formula, symmetry, experiment, functional, formation energy [eV atom⁻¹]
Mg2Ni3Al, P63/mmc, -, r2SCAN meta-GGA, -0.34
Ba2PtSbN, P4/mmm, -, r2SCAN+rVV10, -0.94
CoCrN2, I-42d, -, r2SCAN meta-GGA, -0.36
Ca3ZrZn4, P4/mmm, -, r2SCAN meta-GGA, -0.22
C20H16Cl2N4O8Pt, P-1, -, r2SCAN+rVV10, -0.06
LiPuBr3, P21/m, -, r2SCAN+U, -1.80
GaSn2Bi, R3m, -, r2SCAN+rVV10, 0.13
Cs10Po4S, I4/m, -, r2SCAN+rVV10, -1.13
Cr5NiIr6, Immm, -, r2SCAN meta-GGA, -0.21
Ti2VGe2, P4/mbm, -, r2SCAN meta-GGA, -0.61
Ca2Rh2Cu, Immm, -, r2SCAN meta-GGA, -0.34
LiMnNpO6, P42nm, -, r2SCAN meta-GGA, -2.32
YZr2B6, P6/mmm, -, r2SCAN meta-GGA, -0.90
Sc3InO, Cmcm, -, r2SCAN meta-GGA, -1.56
CsKMnI4, P21/m, -, r2SCAN+U+rVV10, -1.36
Ca2RuIrGe2, Ibam, -, r2SCAN meta-GGA, -0.68
BaRuF6, P-1, -, r2SCAN meta-GGA, -2.92
C13H14Cl2N4OZn, P2/c, -, r2SCAN+rVV10, -0.25
Ti2MnRu, P4/mmm, -, r2SCAN meta-GGA, -0.47
Ca3Sn, P63/mmc, -, r2SCAN meta-GGA, -0.52
TaRhGe, Pnma, -, r2SCAN meta-GGA, -0.59
Ta2O3(TeO3)2, P21/c, -, r2SCAN meta-GGA, -2.17
LaSnGe2, P4/mmm, -, r2SCAN meta-GGA, -0.43
CsKFe2Br8, P-1, -, r2SCAN+U+rVV10, -1.12
CsNaOsCl6, C2, -, r2SCAN+rVV10, -1.37
MgSc5Se8, F-43m, -, r2SCAN+rVV10, -1.83
Ba2UO2(PO4)2, P-1, -, r2SCAN meta-GGA, -3.11
YMnCoB2, I-4m2, -, r2SCAN meta-GGA, -0.43
triclinic Na4P4O12·4H2O, -, NaH2PO4 (P21/c): formation enthalpy -1536.8 kJ/mol (298 K), r2SCAN meta-GGA, -1.89
Fr2PoCl6, Fm-3m, -, r2SCAN+rVV10, -1.68
Ta2MnPd8, C2/m, -, r2SCAN meta-GGA, -0.40
K3LiIrO4, C2/c, -, r2SCAN meta-GGA, -1.51